Computed values

r2SCAN gives Zr3Ta2Ge3 [P63/mcm] a nearest neighbours (Ta–Ta) of 2.72 Å and a nearest neighbours (Zr–Ge) of 2.73 Å.
r2SCAN gives TlSrLaCuO<sub>5</sub> [P4mm] a nearest neighbours (Cu–O) of 1.89 Å, a nearest neighbours (Tl–O) of 2.06 Å, a nearest neighbours (La–O) of 2.51 Å and a nearest neighbours (Sr–O) of 2.68 Å.
r2SCAN predicts that ZrCuAu2 [Pmmn] has a nearest neighbours (Cu–Au) of 2.77 Å and a nearest neighbours (Zr–Au) of 2.79 Å.
r2SCAN gives UHg2 [P6/mmm] a nearest neighbours (Hg–Hg) of 2.94 Å and a nearest neighbours (U–U) of 3.20 Å.
r²SCAN+rVV10 gives KTlReBr6 [P-31c] a nearest neighbours (Re–Br) of 2.52 Å, a nearest neighbours (K–Br) of 3.25 Å and a nearest neighbours (Tl–Br) of 3.27 Å.
r2SCAN gives RaB<sub>12</sub>H<sub>12</sub> [P31c] a nearest neighbours (B–H) of 1.20 Å and a nearest neighbours (Ra–H) of 2.81 Å.
r²SCAN+rVV10 gives C<sub>12</sub>H<sub>20</sub>Cl<sub>8</sub>N<sub>2</sub>Ni<sub>3</sub>O<sub>2</sub> [P-1] a nearest neighbours (Ni–Cl) of 2.37 Å.
r2SCAN predicts that Fe<sub>5</sub>Co<sub>6</sub>Zn [Immm] has a nearest neighbours (Fe–Co) of 2.42 Å and a nearest neighbours (Co–Zn) of 2.48 Å.
r2SCAN gives SrMgSi<sub>2</sub> [Pnma] a nearest neighbours (Si–Si) of 2.42 Å, a nearest neighbours (Mg–Si) of 2.71 Å and a nearest neighbours (Sr–Si) of 3.22 Å.
r2SCAN gives Fr<sub>2</sub>OsO<sub>2</sub>F<sub>4</sub> [C2/m] a nearest neighbours (Os–O) of 1.74 Å, a nearest neighbours (Os–F) of 1.99 Å and a nearest neighbours (Fr–F) of 3.21 Å.
r2SCAN predicts that Y<sub>2</sub>RhCuGa<sub>4</sub> [Amm2] has a nearest neighbours (Ga–Ga) of 2.55 Å, a nearest neighbours (Cu–Ga) of 2.56 Å, a nearest neighbours (Rh–Ga) of 2.59 Å, a nearest neighbours (Y–Rh) of 2.88 Å and a nearest neighbours (Y–Cu) of 2.91 Å.
r²SCAN+U gives CsCr(CO<sub>3</sub>)<sub>2</sub> [R-3] a nearest neighbours (C–O) of 1.28 Å, a nearest neighbours (Cr–O) of 1.99 Å and a nearest neighbours (Cs–O) of 3.03 Å.
r²SCAN+rVV10 predicts that C15H8BrNS2 [P-1] has a nearest neighbours (C–H) of 1.08 Å, a nearest neighbours (C–N) of 1.31 Å, a nearest neighbours (C–C) of 1.38 Å, a nearest neighbours (C–S) of 1.70 Å and a nearest neighbours (C–Br) of 1.90 Å.
r2SCAN gives U<sub>3</sub>Co<sub>3</sub>Sb<sub>4</sub> [I-43d] a nearest neighbours (Co–Sb) of 2.61 Å and a nearest neighbours (U–Co) of 2.87 Å.
r2SCAN predicts that Pt<sub>5</sub>Ag<sub>7</sub> [Pm] has a nearest neighbours (Ag–Ag) of 2.74 Å and a nearest neighbours (Pt–Pt) of 2.74 Å.
r²SCAN+rVV10 gives Fr<sub>2</sub>Zn<sub>3</sub>I<sub>8</sub> [Cm] a nearest neighbours (Zn–I) of 2.53 Å and a nearest neighbours (Fr–I) of 4.02 Å.
r2SCAN gives Rb<sub>2</sub>KAlH<sub>6</sub> [Fm-3m] a nearest neighbours (Al–H) of 1.77 Å, a nearest neighbours (K–H) of 2.54 Å and a nearest neighbours (Rb–H) of 3.07 Å.
r2SCAN gives Rb<sub>2</sub>Na<sub>2</sub>CmO<sub>4</sub> [C2/m] a nearest neighbours (Cm–O) of 2.14 Å, a nearest neighbours (Na–O) of 2.23 Å and a nearest neighbours (Rb–O) of 2.74 Å.
r2SCAN predicts that Ni<sub>3</sub>Cu [Pmmm] has a nearest neighbours (Ni–Ni) of 2.44 Å and a nearest neighbours (Cu–Cu) of 2.48 Å.
r2SCAN predicts that YAg<sub>2</sub>In [P6<sub>3</sub>/mmc] has a nearest neighbours (Ag–Ag) of 2.85 Å, a nearest neighbours (Ag–In) of 2.86 Å and a nearest neighbours (Y–Ag) of 3.06 Å.
r2SCAN gives SrZrTeO<sub>6</sub> [P312] a nearest neighbours (Te–O) of 1.93 Å, a nearest neighbours (Zr–O) of 2.11 Å and a nearest neighbours (Sr–O) of 2.56 Å.
r2SCAN predicts that Sc2TiZnO [P4/mmm] has a nearest neighbours (Ti–O) of 2.08 Å, a nearest neighbours (Sc–O) of 2.16 Å and a nearest neighbours (Sc–Zn) of 3.00 Å.
r2SCAN gives Y<sub>2</sub>Co [C2/m] a nearest neighbours (Y–Co) of 2.83 Å.
r²SCAN+U gives Rb<sub>3</sub>Tl<sub>2</sub>PuO<sub>6</sub> [C2/m] a nearest neighbours (Pu–O) of 1.92 Å, a nearest neighbours (Tl–O) of 2.55 Å and a nearest neighbours (Rb–O) of 2.78 Å.